Calculated properties

Calculations on an O atom (neighbours Ga at 1.90 Å (which has 4 O), In at 2.10 Å (5 O), In at 2.21 Å (5 O)) in amorphous In-Ga oxide (In:Ga = 2:1) (defect-free, quenched sample 3, 1 eV broadening, energy scale calibrated to ZnO's measured peak) with r2SCAN with half a core hole (remark: such values missed their lab check; a learned potential made the glass) yield a rising-edge energy at 0.25 Mb in the O K-edge absorption spectrum of 531.48 eV, a center of gravity of the O K-edge absorption from 528 to 548 eV of 538.64 eV, a photon energy of the 1st of 2 absorption maxima at the oxygen K edge of 533.8 eV and an E_peak (O K-edge XAS, 2nd of 2 peaks) of 538.9 eV.
With r²SCAN, we obtain for an O atom (neighbours Zn at 1.92 Å (which has 4 O), Zn at 1.97 Å (4 O), In at 2.19 Å (5 O), In at 2.20 Å (6 O); 2.67 Å from the defect) at an O vacancy holding one H (charge +1; as H on metal; the missing O was bonded to 2 In and 2 Zn; nearest metals Zn at 2.0 Å, In at 2.1 Å, In at 2.4 Å, Zn at 2.5 Å and Zn at 3.5 Å) in amorphous indium gallium zinc oxide with an atomic ratio of In:Ga:Zn = 2:1:3 (remark: such values missed their lab check; a learned potential made the glass; the sign means little, as η is near 1) a ¹⁷O quadrupole coupling C_Q (eQV_zz/h) of -1.45 MHz and an electric field gradient asymmetry parameter of 0.82.
Calculations on an O atom (bonded to 4 Zn; 2.90 Å from the defect) at an O vacancy holding one H (charge +1; as H on metal; the missing O was bonded to 1 Ga and 3 Zn; nearest metals Ga at 1.8 Å, Zn at 2.3 Å, Zn at 2.4 Å, Zn at 2.5 Å and Zn at 3.6 Å) in amorphous Ga-Zn-O with Ga:Zn = 1:2 with r²SCAN (remark: not checked against measurements; a learned potential made the glass; without the cell's charged background, about 0.2 eV higher per unit of positive charge; with the core hole its sign may differ) yield an O 1s XPS binding energy shift (initial-state approximation) referenced to the mean of all O sites in the defect-free film of 0.01 eV and an O 1s binding energy shift in the initial-state approximation, relative to the same atom without the defect of 0.24 eV.
With GGA-PBEsol, we obtain for the band of the Al-N stretch of NH2 bonded to Al (mixed with the motion of the slab's own bonds; rock of NH2 bonded to Al; 4 modes per cell) at the reacting site before the step N-H* + Hf(NMe2)4 → N-Hf(NMe2)3* + HNMe2 on AlN(10-10), with one NH2 on each top Al and one H on each top N (0.9 nm² cell) (remark: not checked against measurements; rough, from few k-points) an in-plane IR intensity per cell (x + y) of 88 km/mol.
With RPBE, we obtain for an ordered alloy with Si substituting for 1 of 8 Ga atoms in GaAs (gallium monoarsenide) (No. 216) (charge-neutral Ga7SiAs8 cell with F-43m symmetry, sheared on the (111) plane in the [11-2] direction, remaining stresses relaxed to zero) a Cauchy shear stress τ under 42% shear deformation of 4.51 GPa.
Calculations on the etch step (*Si)SiCl3 + H2O(g) → *SiH + SiCl3(OH)(g) (H2O breaking the last Si-Si back bond; once the site has reacted with 2 Cl2) on Si(100)-(2×1):Cl with one Cl per dimer atom (in-plane cell area of 1.18 nm²) with r2SCAN+rVV10 (remark: includes the strain of a crowded layer; the saddle covers only part of the step; the saddle may be that of another motion) yield a ZPE correction to the activation energy from the adsorbed state of -0.01 eV and a ZPE(TS) − ZPE(separated reactants) of 0.07 eV.
With DD-RSH-CAM, we obtain for In at the Mg position in cubic ordered Mg0.125Zn0.875Se (No. 216) (ordered alloy) a minimum In–Se interatomic distance in charge state +1 of 2.55 Å and an In off-site displacement, q = +1 of 0.02 Å.
Calculations on the (221)[1-10] Σ9 symmetric tilt grain boundary in fcc Cu (tensile test perpendicular to the GB plane at 0 K with fixed in-plane lattice parameters, 80-site bicrystal 5.1 Å wide at its narrowest, GBs 12 Å apart, E_cut = 450 eV) with r²SCAN yield a mean lateral stress at the highest normal stress, tension positive of 8.6 GPa and a shear traction on the boundary plane at the peak normal stress of 0.0 GPa.
With r2SCAN with semicore states, we obtain for an O atom (bonded to 1 In and 3 Ga at 1.91 to 2.18 Å) in amorphous indium gallium zinc oxide with an atomic ratio of In:Ga:Zn = 2:3:1 (quenched structure 8, no defects) (remark: such values missed their lab check; a learned potential made the glass) a ¹⁷O quadrupole coupling C_Q (eQV_zz/h) of -2.84 MHz.
With HSE06 ΔSCF on r2SCAN geometries, we obtain for an O atom (neighbours Ga at 1.86 Å (which has 5 O), Ga at 1.87 Å (5 O), In at 2.18 Å (5 O); 3.97 Å from the defect) at interstitial H (charge -1; as H on metal; nearest metals In at 1.8 Å, In at 1.9 Å, Ga at 2.8 Å, In at 3.1 Å and In at 3.4 Å) in amorphous In-Ga-O with In:Ga = 3:1 (remark: not checked against measurements; a learned potential made the glass; usually not the lowest form at this charge; without the cell's charged background, about 0.2 eV higher per unit of positive charge) an O 1s core-level shift (CLS) from the mean O binding energy in the pristine film of 0.24 eV.
With HISS, we obtain for a Si dangling bond (backed by three C) with added OH near the interface of SiO2 on the polar faces of 4H-SiC (model 2) (0.8 Å inside 4H-SiC from interface 1, SiO2/4H-SiC on the (0001) Si face) (remark: one site in one model; the site was built around H, so may be tight; a lower structure may be missing; its depth differs with its charge; not checked against measurements) an E_bind (>0 = bound) relative to free OH•, charge 0 before and after of 4.89 eV, a binding energy (positive if bound) relative to a free OH radical (Fermi level at the VBM of 4H-SiC) of 2.82 eV, a binding energy (positive if bound) relative to a free OH radical (Fermi level at mid-gap of 4H-SiC) of 4.66 eV and a binding energy (positive if bound) relative to a free OH radical (Fermi level at the CBM of 4H-SiC) of 4.65 eV.
With r²SCAN, we obtain for an O atom (bonded to 2 In and 2 Zn; 2.93 Å from the defect) at interstitial H (charge -1; as a hydroxyl; nearest metals Zn at 2.5 Å, Zn at 2.7 Å, In at 2.8 Å, In at 2.8 Å and In at 3.0 Å) in amorphous In-Zn-O with In:Zn = 1:1 (remark: such values missed their lab check; a learned potential made the glass; it may ionize in a larger cell; metals trap two of the electrons, and in HSE06 such forms are almost never as stable as charge +1) a ¹⁷O quadrupole coupling C_Q (eQV_zz/h) of -3.21 MHz and an electric field gradient asymmetry parameter of 0.27.
Calculations on an O atom (bonded to 2 In and 1 Ga; 2.56 Å from the defect) at an O vacancy holding two H (charge +2; as one H on metal and a hydroxyl; the missing O was bonded to 4 In; nearest metals In at 2.1 Å, In at 2.3 Å, In at 2.3 Å, In at 2.6 Å and Ga at 3.5 Å) in amorphous indium gallium zinc oxide with an atomic ratio of In:Ga:Zn = 3:1:2 with HSE06 on r2SCAN geometries (remark: such values missed their lab check; a learned potential made the glass) yield a ¹⁷O quadrupole coupling C_Q (eQV_zz/h) of 5.48 MHz.
Calculations on the reaction Ir(C2H4)2(Cp)* → Ir(C2H4)2* + (Cp)* on Ir(111) precovered with 5.6 NH per nm² (A = 1.61 nm²) with harmonic transition-state theory on rev-vdW-DF2 (remark: this method missed its lab check on clean surfaces' barriers; the layer rearranges into a lower form than its reference; counts from the reactant's rearranged layer; the search may have missed a lower arrangement of the layer; a lower path, on which other bonds change too, may exist; the saddle is mainly another motion than the bond's breaking; may be too fast, as any rise to the separated fragments isn't counted) yield a log10 of the forward rate coefficient in s⁻¹ at 200 °C of -6.6, a log10 of the forward rate coefficient in s⁻¹ at 300 °C of -3.3 and a log10 of the forward rate coefficient in s⁻¹ at 400 °C of -1.0.
Calculations on Ag at the Y position in rhombohedral yttrium oxide fluoride (No. 166) (optimal growth conditions for doping, Ag at 0 eV and Y at -8.27 eV on a chemical-potential scale where the pure elements are 0) with r2SCAN with HSE06 band edges (remark: not checked against measurements) yield a defect formation energy of the +2 charge state for E_F at the valence band edge of 1.13 eV, a defect formation energy of the +1 charge state for E_F at the valence band edge of 2.33 eV, a defect formation energy of the 0 charge state for E_F at the valence band edge of 3.35 eV, a defect formation energy of the -1 charge state for E_F at the valence band edge of 5.07 eV, a defect formation energy of the -2 charge state for E_F at the valence band edge of 7.79 eV and a formation energy with the Fermi level at midgap of 1.16 eV.
Calculations on SiH3SiH2SiH2_ad → SiH2SiH2_ad + SiH3_ad on NiSi(010) (Ni/Si-term., b < a < c) with rev-vdW-DF2 (remark: this method missed its lab check; an adsorbate has partly split) yield an activation barrier relative to the adsorbed reactant of 0.51 eV.